Computed values

Q: What does r2SCAN with HSE06 band edges give for TiCu2Al on CdTe(001) (remark: this method failed its lab check)?
A: The electron barrier is 0.43 eV and the hole barrier is 0.81 eV.

Q: What does r2SCAN with hybrid band edges give for amorphous Si0.9Hf0.1O2 on monolayer MoTe2 (remark: a learned potential made the glass; this method failed its lab check)?
A: The electron barrier is 2.294 eV and the hole barrier is 5.465 eV.

Q: What does r2SCAN with HSE06 band edges give for the 3C-SiC(110)/PtAl2 interface (remark: this method failed its lab check)?
A: The electron barrier is 0.94 eV and the hole barrier is 1.29 eV.

Task: estimate the r2SCAN with HSE06 band edges result for the Si(110)/NiZn interface (remark: this method failed its lab check).
Answer: electron barrier 0.49 eV and hole barrier 0.63 eV